* AlGaN2 (Pmn21, #31), wavelength: 248, thickness: 2000, diameter: 50, bias: 3, gap: HSE06, bands: semilocal: a photodiode's simulation (drift-diffusion, with HSE06's gap and AMSET on r2SCAN's bands) photodiode 3 dB bandwidth 24.82 GHz, product of 3 dB bandwidth and QE 24.82 GHz, saturation photocurrent per unit area 1673.4 A/cm²
* InTl2 (P21/m, #11): r2SCAN, intrinsic part, bands filled at 300 K SHC for spin along the spin-current direction (r2SCAN) 122 ħ/e S/cm, spin Hall conductivity σ_SH from the r2SCAN meta-GGA -734 ħ/e S/cm
* Ti2BiGdO7 (P21, #4): r2SCAN+U (remark: the magnetic order is undecided) magnetic moment per atom 0.32 μB/atom
* SnS2 (Fd-3m): r2SCAN meta-GGA magnetic moment per atom 0.00 μB/atom
* CoAl5Te3O18 (P321), (11-20) surface, no spin: r2SCAN meta-GGA surface energy γ 1.75 J m⁻²
* Pd2BaRa7Te2 (P3m1, #156), no spin: r2SCAN+rVV10 volume per atom 52.4 A^3/atom
* Ta3Mo3N4 (Amm2), (001) surface: DFT (PBEsol) surface energy γ 1.48 J m⁻²
* CuAlF5 (C2/c): r2SCAN+U+rVV10 volume per atom 11.0 A^3/atom
* CH (R-3m): rev-vdW-DF2 crystallographic density D_x 1.67 g/cm³, formation energy with respect to competing phases 37 meV per atom
* V2Ga4O9 (P-3c1, #165): r2SCAN+U magnetic moment per atom 0.00 μB/atom
* PaNdO4 (R-3m, #166): r2SCANh (remark: 4f levels left out) calculated band-gap energy 4.64 eV
* ZnGe4Se5 (R3m, #160): r2SCAN+rVV10 magnetic moment per atom 0.00 μB/atom
* Sc2Lu3Ge3 (P63/mcm, #193), spin-orbit: if heavy: Eliashberg theory (on r2SCAN's linear response, with PBEsol's spin-orbit correction) T_c from the isotropic Eliashberg equations using r2SCAN with any SOC correction applied 0.0 K, superconducting transition temperature from anisotropic Eliashberg theory in r2SCAN, including any correction for spin-orbit coupling 0.0 K, r2SCAN electron-phonon coupling constant λ including any spin-orbit correction 0.22, ω_log (r2SCAN, with any SOC correction) 17.0 meV, linear specific heat coefficient γ_el (r2SCAN, incl. any SOC correction) 12.61 mJ/(mol K²), electron–phonon coupling constant times mean square phonon energy (r2SCAN, including any spin–orbit correction) 90 meV²
* (001) vanadium disilicide surface (Ccce, #68): r2SCAN meta-GGA surface energy γ 2.21 J m⁻²
* Pt5Mn (Cmmm, #65): r2SCAN meta-GGA formation energy from the elements -0.36 eV/atom
* Sn3TeSe2 (Pnma, #62), temperature: 300: Boltzmann equation in r2SCAN+rVV10 orientation-averaged phonon thermal conductivity at room temperature from r²SCAN Boltzmann transport calculations 1.10 W/(m·K), smallest principal value of the lattice thermal conductivity tensor at room temperature from the Boltzmann transport equation with r²SCAN 0.60 W/(m·K), r2SCAN Boltzmann-transport lattice thermal conductivity anisotropy (highest/lowest direction) at room temperature 3.19, average frequency-normalised phonon linewidth at room temperature (Boltzmann transport, r2SCAN) 2.02 %, relative coherence contribution to the lattice thermal conductivity at room temperature (BTE, r2SCAN) 12.28 %